Simulation summary

ordered Sn$_{0.4}$Si$_{0.3}$Ge$_{0.3}$ in Cm, no. 8 / r2SCAN / average distance between Si and its 4 nearest neighbours: 2.507 angstrom / average distance between Ge and its 4 nearest neighbours: 2.523 angstrom
Sr2Na2NiO2Se2 in I4/mmm / r2SCAN (remark: doubtful) / lowest optical-branch frequency at the BZ center (negative for an imaginary mode): -29.76 cm^-1